crystal  space group  case  theory  heat of solution of molybdenum on the vanadium sublattice [eV]  heat of solution of molybdenum on the vanadium sublattice at the solubility limit [eV]  relaxation volume of Mo on the V site [Å³]
V2B3  Cmcm, No. 63  Mo in dilute solid solution  DFT-r2SCAN  -0.64  0.02  3.0